formula & method & crystal density [g/cm^3] & signed distance to the hull of all other phases (positive above) [meV/atom] & cohesive energy (E_coh) [eV per atom] & N(EF) [per eV per atom] & lab value \\
\hline
bcc Be & DFT-r2SCAN & 1.92 & 99 & 3.70 & 0.11 & density 1.806 g/cm³ (bcc, 1523 K); Be (P63/mmc): cohesive energy 3.38 eV per atom (sublimation energy) \\